When GeSi3 (11-20) in No. 160 (9.7 Å film, hydrogen-capped) is calculated with PW91 (remark: doubtful: it includes the strain energy of another functional's geometry), the surface energy γ relative to the bulk crystal and gas-phase H2 is 0.165 J m⁻².
We ran PBEsol on the neutral point defect V_Zr (site 1 of 3) in hafnium zirconium nitride HfZr3N4 in No. 12 (32-atom cell) and found that its DOS within ~0.4 eV of EF is 0.252 states/eV per atom.
When the point defect O_N (next to 6 Zr) in zirconium niobium nitride Zr2NbN3 in No. 164 (1 in 12) is calculated with PBEsol, the ΔE_sub is -1.35 eV.
When MgCdHgZnTe4 in No. 82 is calculated with LDA, the mass density is 6.030 g/cc, the average nearest-neighbor distance ⟨dNN⟩ is 2.672 Å, the a is 6.306 Å, the cell length c is 12.64 Å, the average distance d_avg from Cd to the 4 nearest atoms is 2.776 Å and the average distance d_avg from Hg to the 4 nearest atoms is 2.803 Å.
When hcp Cu (0001) in No. 194 (16.5 Å film) is calculated with WC, the work function is 4.88 eV. Measurements on Cu (Fm-3m) find a work function of 4.65 eV (clean metal electrode).
When the (001) surface of hafnium tantalum carbide HfTa2C3 in No. 71 (4.8 Å film) is calculated with PBE, the work function is 4.28 eV.
When YSi2TaO8 in No. 82 is calculated with PBEsol, the hole effective mass mh* harmonically averaged over directions is 1.492 m₀, the G_VRH is 104.9 GPa, the VRH Young's modulus is 273.6 GPa, the C11 is 422.9 GPa, the C12 is 188.7 GPa and the C13 is 147.5 GPa.
When the (11-20) surface of silver gold indium oxide AgAuIn2O4 in No. 187 (4.9 Å film) is calculated with PBE+D3 (remark: doubtful: the gap is so narrow that the bands may be crossed or inverted), the calculated lowest direct bandgap is 0.115 eV.
We ran PBEsol on the neutral point defect V_In in NiIn2 intermetallic in No. 225 (24-atom cell) and found that its DOS within ~0.4 eV of EF is 0.462 states/eV per atom.
We ran PBE on the (010) surface of Ga2Al3 intermetallic in No. 12 (10.3 Å film) and found that its average nearest-neighbor distance ⟨dNN⟩ is 2.801 Å, its separation of the film's two opposite outermost atomic planes is 8.917 Å and its shortest interatomic contact is 2.726 Å.
We ran rVV10 on the (0001) surface of TaGe2 in P6222 (11.2 Å film) and found that its calculated Eg is 0.00 eV. Measurements on bulk TaGe2 (C40, P6222) find a band gap of 0 eV (a metal, no gap).
We ran PET-MAD-S 1.6+D3(BJ) (machine-learned potential) on Ga12Te9SeS2 in P31m and found that its bulk modulus B is 28 GPa.